Simulation summary

* one Pd adatom at the triangular-microfaceted B step of the Ag(111) surface: transition-state theory on PBEsol with r²SCAN+rVV10's prefactor (remark: the same calculation in r2SCAN+rVV10 missed its lab check on barriers) hopping rate per path along the step edge, at its foot, at 25 °C 58000 s⁻¹, hopping rate per path along the step edge, at its foot, at 100 °C 1.9e+06 s⁻¹, hopping rate per path along the step edge, at its foot, at 250 °C 1e+08 s⁻¹, hopping rate per path along the step edge, at its foot, at 400 °C 9e+08 s⁻¹
* a single Cr adatom at a close-packed step of Ni(100): transition-state theory on RPBE (remark: the same calculation in r2SCAN+rVV10 missed its lab check on barriers) hopping rate per path along the step edge, at its foot, at 25 °C 1.1e+08 s⁻¹, hopping rate per path along the step edge, at its foot, at 100 °C 9e+08 s⁻¹, hopping rate per path along the step edge, at its foot, at 250 °C 9.4e+09 s⁻¹, hopping rate per path along the step edge, at its foot, at 400 °C 3.5e+10 s⁻¹
* a single Sb adatom at a B step (with a triangular microfacet) of Cu(111): transition-state theory on RPBE with r²SCAN+rVV10's prefactor (remark: the same calculation in r2SCAN+rVV10 missed its lab check on barriers) hopping rate per path along the step edge, at its foot, at 25 °C 2.6e+06 s⁻¹, hopping rate per path along the step edge, at its foot, at 100 °C 3.9e+07 s⁻¹, hopping rate per path along the step edge, at its foot, at 250 °C 8.3e+08 s⁻¹, hopping rate per path along the step edge, at its foot, at 400 °C 4.6e+09 s⁻¹
* one Ru adatom at the triangular-microfaceted B step of the Pd(111) surface: transition-state theory on RPBE with PBEsol's prefactor (remark: the same calculation in r2SCAN+rVV10 missed its lab check on barriers; the adatom is metastable, as it's lower once it enters or rearranges the surface; the slab's magnetism may be an artefact) hopping rate per path along the step edge, at its foot, at 25 °C 19000 s⁻¹, hopping rate per path along the step edge, at its foot, at 100 °C 800000 s⁻¹, hopping rate per path along the step edge, at its foot, at 250 °C 5.8e+07 s⁻¹, hopping rate per path along the step edge, at its foot, at 400 °C 6.2e+08 s⁻¹
* one Au adatom at the triangular-microfaceted B step of the Zr(0001) surface: transition-state theory on PBEsol (remark: the same calculation in r2SCAN+rVV10 missed its lab check on barriers) hopping rate per path along the step edge, at its foot, at 25 °C 2.3e+07 s⁻¹, hopping rate per path along the step edge, at its foot, at 100 °C 2e+08 s⁻¹, hopping rate per path along the step edge, at its foot, at 250 °C 2.3e+09 s⁻¹, hopping rate per path along the step edge, at its foot, at 400 °C 8.7e+09 s⁻¹
* single adatom of Co at a step of type A (square microfacet) on Ir(111): transition-state theory on RPBE with r²SCAN+rVV10's prefactor (remark: the same calculation in r2SCAN+rVV10 missed its lab check on barriers) hopping rate per path along the step edge, at its foot, at 25 °C 0.058 s⁻¹, hopping rate per path along the step edge, at its foot, at 100 °C 40 s⁻¹, hopping rate per path along the step edge, at its foot, at 250 °C 69000 s⁻¹, hopping rate per path along the step edge, at its foot, at 400 °C 4.3e+06 s⁻¹
* one Ag adatom at the triangular-microfaceted B step of the Zn(0001) surface: transition-state theory on RPBE with r²SCAN+rVV10's prefactor (remark: the same calculation in r2SCAN+rVV10 missed its lab check on barriers) hopping rate per path along the step edge, at its foot, at 25 °C 7.5e+07 s⁻¹, hopping rate per path along the step edge, at its foot, at 100 °C 5.7e+08 s⁻¹, hopping rate per path along the step edge, at its foot, at 250 °C 5.8e+09 s⁻¹, hopping rate per path along the step edge, at its foot, at 400 °C 2.1e+10 s⁻¹
* single adatom of Sn at a step of type A (square microfacet) on Ru(0001): transition-state theory on r²SCAN+rVV10 with PBEsol's prefactor (remark: this method missed its lab check on barriers; the slab's magnetism may be an artefact) hopping rate per path along the step edge, at its foot, at 25 °C 3700 s⁻¹, hopping rate per path along the step edge, at its foot, at 100 °C 220000 s⁻¹, hopping rate per path along the step edge, at its foot, at 250 °C 2.4e+07 s⁻¹, hopping rate per path along the step edge, at its foot, at 400 °C 3.3e+08 s⁻¹